{"compound": "C8H18N2Te4", "space_group": "C2/m", "method": "HSE06+D3(BJ)", "computed Eg (direct) [eV]": 1.482, "mh* (harmonic average over directions) [m_e]": 0.809}
{"compound": "C4Cl3CoO4Pb", "space_group": "R3", "method": "r2SCAN+rVV10", "computed Eg (direct) [eV]": 2.141}
{"compound": "LaAsO3", "space_group": "R3m", "method": "HSE06", "computed Eg (direct) [eV]": 5.503, "isotropic shear modulus μ (Hill approximation) [GPa]": 13.44, "polycrystalline Young's modulus (Hill) [GPa]": 37.35, "single-crystal elastic constant C11 [GPa]": 124.1, "single-crystal elastic constant C12 [GPa]": 90.58, "single-crystal elastic constant C13 [GPa]": 45.16}
{"compound": "BiCaS2Br", "space_group": "C2/m", "method": "PBEsol", "computed Eg (direct) [eV]": 2.178}
{"compound": "AuAgCl4", "space_group": "C2/m", "system": "under uniaxial strain of +3% in the [001] direction", "method": "GW (G0W0@PBE)", "computed Eg (direct) [eV]": 2.890}
{"compound": "C2N2O3", "space_group": "Pnma", "method": "HSE06+D3(BJ)", "computed Eg (direct) [eV]": 4.338}
{"compound": "Ga3Al3S6TeSe2", "space_group": "Cm", "system": "+3% biaxial strain in (001), no Poisson relaxation", "method": "HSE06", "computed Eg (direct) [eV]": 1.634, "mh* (harmonic average over directions) [m_e]": 0.856, "strain energy [meV atom⁻¹]": 11.04, "mean biaxial stress (tension positive) [GPa]": 2.487}
{"compound": "Pt2ZrS6", "space_group": "C2/m", "system": "under uniaxial strain of -1.5% in the [010] direction, other dimensions fixed", "method": "vdW-DF-cx", "computed Eg (direct) [eV]": 1.007}
{"compound": "As3N5", "space_group": "C2/c", "system": "P = 5 GPa", "method": "HSE06", "computed Eg (direct) [eV]": 3.791, "mh* (harmonic average over directions) [m_e]": 0.966}
{"compound": "C3H9ClPb", "space_group": "P21/m", "system": "P = 4 GPa", "method": "GLLB-SC", "computed Eg (direct) [eV]": 6.220}
{"compound": "Sr2YBiO2Te3", "space_group": "Cm", "system": "+2.4% biaxial strain in the (001) plane, other dimensions held", "method": "HSE06", "computed Eg (direct) [eV]": 2.556, "strain energy [meV atom⁻¹]": 6.812, "mean biaxial stress (tension positive) [GPa]": 1.606}
{"compound": "Sn3CdS3Te", "space_group": "R3m", "method": "HSEsol", "computed Eg (direct) [eV]": 1.853}